Q: What does DFT (LDA) give for the (0 1 0) face of Rb2TiF5 [Immm] (thickness t = 9.5 Å)?
A: The net magnetization is 0.12 μB per atom.

Q: What does sX-LDA give for the (11-20) face of GaAl3AsSb3 [P3m1] (thickness t = 4.3 Å)?
A: The theoretical direct gap E_g,dir is 1.998 eV.

Task: estimate the DFT-r2SCAN result for a neutral silicon-on-platinum antisite (SiPt) (site 2 of 3) in Sc2Pt4ZnSi3 [P-4m2] (30-atom cell, μ_i = μ_i(pure element)).
Answer: ΔE_f 1.74 eV

Q: What does DFT-PBEsol give for NaLiTe [P-62m]?
A: The bulk modulus is 26 GPa.

In the lab, SnO2 (P42/mnm) shows an electron affinity of 5 eV.
Task: estimate the HSE12 result for the (1 0 1) face of tetragonal rutile SnO2 (thickness t = 8.0 Å).
Answer: E_vac − E_CBM 5.89 eV

Task: estimate the DFT-PBEsol result for a neutral molybdenum-on-manganese antisite (MoMn) in MoMnIr2 [P4/mmm] (32-atom supercell).
Answer: density of states within about 0.4 eV of the Fermi energy 0.692 states/eV per atom, spin polarization near E_F -5.86 %, net spin magnetic moment per cell 8.125 μB and largest single-site spin moment (m_max) 1.797 μB

Task: estimate the DFT-r2SCAN result for the (11-20) face of Zr2Nb2CN3 [R3m] (thickness t = 7.9 Å).
Answer: vacuum work function 3.16 eV

Task: estimate the DFT-r2SCAN result for the (11-20) face of BaPdO3 [P63mc] (thickness t = 11.3 Å).
Answer: theoretical direct gap E_g,dir 1.532 eV

Task: estimate the DFT-PBEsol result for the (100) surface of Hf2RuSi2 [P4/mbm] (15.6 Å film).
Answer: density of states within about 0.2 eV of the Fermi energy 0.530 states/eV per atom

Q: What does DFT-r2SCAN give for the (100) surface of TiCoNiZn [I-4m2] (5.8 Å film)?
A: The surface energy σ is 2.39 J/m².

Q: What does HSEsol give for the (1 0 0) face of SnPtO4 [Cmmm] (thickness t = 6.5 Å)?
A: The ionization potential is 7.71 eV.

Q: What does SevenNet-l3i5 (machine-learned potential) give for the (1 1 0) face of ReO3-type CaZrF6 (thickness t = 12.0 Å)?
A: The surface energy σ is 0.60 J/m².

Task: estimate the DFT-PBEsol result for BaSrZrMnO6 [F-43m] (remark: not the ground state).
Answer: formation enthalpy -2.87 eV per atom

Task: estimate the r2SCAN+rVV10 result for Pd3Cu [Pm-3m] (remark: doubtful).
Answer: mean carrier speed at the Fermi energy 3.470 10⁵ m/s

Task: estimate the HSEsol result for Cd4HgS4Te [Imm2].
Answer: CBM effective mass 0.11 mₑ

Q: What does DFT (LDA) give for a hafnium dopant on a strontium site (HfSr) (site 1 of 2) in Sr3SbO6 [R-3] (1 of 12 replaced)?
A: The density of states within about 0.4 eV of the Fermi energy is 0.571 states/eV per atom.

Task: estimate the DFT-PBEsol result for the (1 0 0) face of Rh3Cu [I4/mmm] (thickness t = 3.7 Å).
Answer: vacuum work function 5.21 eV

Task: estimate the DFT-PBEsol result for MgAs4 [P21/c].
Answer: Debye characteristic temperature from elastic data 278.1 K

Q: What does DFT-HSE06 give for La2FeGe4 [Amm2]?
A: The density of states within about 0.2 eV of the Fermi energy is 0.272 states/eV per atom, the spin polarization near E_F is -11.02 % and the largest single-site spin moment (m_max) is 2.643 μB.

Q: What does r2SCAN+D3(BJ) give for a sheet of Hf4SnSe9Te [Cm] (2L)?
A: The ionization potential is 5.59 eV.

Task: estimate the DFT-HSE06 result for Ti2Co3Cu3 [Fmmm].
Answer: density of states within about 0.4 eV of the Fermi energy 0.264 states/eV per atom

Q: What does DFT-r2SCAN give for a magnesium dopant on a titanium site (MgTi) in NiAs-type TiSe [P63/mmc] (1 of 18 replaced)?
A: The substitution energy E_sub is 0.48 eV.

Q: What does DFT-HSE06 give for CsCdAs [P4/nmm]?
A: The formation enthalpy is -0.49 eV per atom.

Q: What does HLE16 give for LiAlSiGeO6 [P2]?
A: The m_h* (harmonic average over directions) is 3.116 mₑ.

Q: What does DFT-PBEsol give for the (1 0 0) face of Hf2Al [I4/mcm] (thickness t = 13.5 Å)?
A: The surface energy σ is 2.17 J/m².

Task: estimate the AM05 result for a ruthenium dopant on an iron site (RuFe) in Mg2Fe3P [R-3m] (1 of 12 replaced) (remark: not the ground state).
Answer: density of states within about 0.4 eV of the Fermi energy 0.826 states/eV per atom, spin polarization near E_F -40.14 %, net spin magnetic moment per cell 19.34 μB and largest single-site spin moment (m_max) 1.836 μB

Task: estimate the DFT-HSE06 result for a (110) film of Ti3Sn (thickness t ≈ 10 Å).
Answer: theoretical energy band gap 0.00 eV

Task: estimate the HSEsol result for a carbon dopant on an oxygen site (CO) in Sc5O2 [C2/c] (12.5% C-doped).
Answer: density of states within about 0.4 eV of the Fermi energy 0.682 states/eV per atom

Q: What does rVV10 give for a sheet of Hf2ZrS3Se3 [P31m] (2L)?
A: The E_vac − E_CBM is 5.22 eV.

When Si0.5Ge0.5 (alloy, amorphous) is measured, the optical gap is 1.43 eV (film, hydrogenated a-Si,Ge:H, about 50 at.% Ge, magnetron sputtered, Tauc plot).
Task: estimate the DFT-r2SCAN result for ordered Si0.5Ge0.5 [P3m1].
Answer: theoretical maximum gap around the Fermi energy 0.553 eV and theoretical gap between the highest occupied and lowest unoccupied levels 0.553 eV

Q: What does BEEF-vdW give for Cu2RhSe4 [P2/m]?
A: The density of states within about 0.4 eV of the Fermi energy is 0.437 states/eV per atom.

Measurements on bulk CuBiS2 (Pnma) find a band gap of 1.65 eV (approximate value).
Task: estimate the HISS result for the (1 0 0) face of CuBiS2 [Fdd2] (thickness t = 3.8 Å).
Answer: theoretical energy band gap 2.55 eV